DFT results

## Ba2ZrSe2S2 [I4/mmm]
QSGW with the vertex results
bandgap E_g (QSGW + vertex): 1.63 eV
lowest direct QP bandgap (QSGW incl. vertex correction): 1.71 eV

## Sr2LaMoO5N [Cmc2_1]
QSGW with the vertex results
bandgap E_g (QSGW + vertex): 6.17 eV
lowest direct QP bandgap (QSGW incl. vertex correction): 6.29 eV